DFT results

* Ga4SnSb2Te (I-42m): derived from AMSET without the carriers' screening of phonons (r2SCAN's bands fitted to HSE06's, with spin-orbit coupling), and from the phonons' Boltzmann equation (r2SCAN+rVV10) dimensionless figure of merit at 600 K, optimized over hole concentration, with the phonon thermal conductivity scaled from 300 K 0.332
* Na3CuTe2 (Pnma): derived from AMSET without the carriers' screening of phonons (r2SCAN's bands fitted to HSE06's, with spin-orbit coupling), and from the phonons' Boltzmann equation (r2SCAN+rVV10) dimensionless figure of merit at 600 K, optimized over hole concentration, with the phonon thermal conductivity scaled from 300 K 0.759
* Ag2BeSiTe4 (I-4): derived from AMSET without the carriers' screening of phonons (r2SCAN's bands fitted to HSE06's, with spin-orbit coupling), and from the phonons' Boltzmann equation (r2SCAN+rVV10) dimensionless figure of merit at 600 K, optimized over hole concentration, with the phonon thermal conductivity scaled from 300 K 0.803
* InMg2CuSe4 (I-42m, no. 121), temperature: 300: derived from AMSET without the carriers' screening of phonons (r2SCAN's bands fitted to HSE06's, with spin-orbit coupling), and from the phonons' Boltzmann equation (r2SCAN+rVV10) dimensionless figure of merit at 600 K, optimized over hole concentration, with the phonon thermal conductivity scaled from 300 K 0.211